Sc2PdBaO6 (space group Cmcm, #63); r2SCAN+rVV10; formation energy from the elements: -2.7 eV/atom
NbTiY (space group I4/mmm, #139); DFT-r2SCAN; formation energy from the elements: 0.2 eV/atom
Ca5ZnO6 (space group C2/m); DFT-r2SCAN; formation energy from the elements: -2.9 eV/atom
Al8Fe5 (space group P4/mmm, #123); DFT-r2SCAN; formation energy from the elements: -0.1 eV/atom
Zn3V2O8 (space group Cmce); DFT-r2SCAN; formation energy from the elements: -2.2 eV/atom
Co3Sn3As4 (space group P21/c); r2SCAN+rVV10; formation energy from the elements: -0.1 eV/atom
InY3N4 (space group P2/c, #13); DFT-r2SCAN; formation energy from the elements: -1.4 eV/atom
Ru2AgP3 (space group Pm); r2SCAN+rVV10; formation energy from the elements: -0.5 eV/atom
In2YN3 (space group P-3m1, #164); DFT-r2SCAN; formation energy from the elements: -0.6 eV/atom
Hf2Ca3Ge (space group Pmmn, #59); DFT-r2SCAN; formation energy from the elements: -0.3 eV/atom
TiC6 (space group P6/mmm, #191); DFT-r2SCAN; formation energy from the elements: 0.1 eV/atom
PbFeO4B (space group Pnma, #62); r2SCAN+U+rVV10; formation energy from the elements: -2.0 eV/atom